Simulation summary

With rev-vdW-DF2, we obtain for cyclo[CH(SiH3)CHCHCHCH]* → cyclo[CH(SiH2)CHCHCHCH]* + H* on Si-terminated C54-TiSi2(111) a Si-H distance in the transition state (breaking bond) of 1.75 Å, a magnitude of the transition state's imaginary frequency (rigid slab) of 46 cm-1, a net Bader charge on the adsorbate in the transition state of -0.33 e and a zero-point correction to the forward barrier of -0.04 eV.
With rev-vdW-DF2, we obtain for SiHN(CH3)2* → SiN(CH3)2* + H* on the Si-terminated (10-11) surface of hexagonal MoSi2 a Si-H distance in the transition state (breaking bond) of 1.92 Å, a magnitude of the transition state's imaginary frequency (rigid slab) of 695 cm-1, a net Bader charge on the adsorbate in the transition state of -0.72 e and a zero-point correction to the forward barrier of -0.10 eV.
With rev-vdW-DF2, we obtain for the reaction SiHCH3* → SiCH3* + H* on Si-terminated TaSi2(10-12) a Si-H distance in the transition state (breaking bond) of 2.01 Å, a magnitude of the transition state's imaginary frequency (rigid slab) of 373 cm-1, a net Bader charge on the adsorbate in the transition state of -0.35 e and a zero-point correction to the forward barrier of -0.06 eV.
Calculations on the reaction SiH4* + Br* → SiH3* + HBr* on Si-terminated tetragonal WSi2(112) with rev-vdW-DF2 yield a Si-H distance in the transition state (breaking bond) of 1.80 Å, a H-Br distance in the transition state (forming bond) of 1.86 Å, a magnitude of the transition state's imaginary frequency (rigid slab) of 622 cm-1, a net Bader charge on the adsorbate in the transition state of -0.34 e and a zero-point correction to the forward barrier of -0.09 eV.